First-principles data

We ran DFT-LDA on ordered Sn₀.₁₂₅Si₀.₈₇₅C in P3m1 and found that its CBM effective mass is 0.40 m₀.